DFT results

[BEEF-vdW] RhRu4Ti5 (101) surface (space group P4/mmm), 12.0 Å thick: theoretical Eg = 0.00 eV
[LDA] Co2Fe7 (10-10) surface (space group P-3m1), 6.9 Å thick: theoretical Eg = 0.00 eV
[HISS] PtZrSi2 (space group Cmcm): theoretical Eg = 0.00 eV
[MGGAC] HgNaCsTe2 (100) surface (space group I-4m2), 4.8 Å thick: theoretical Eg = 1.91 eV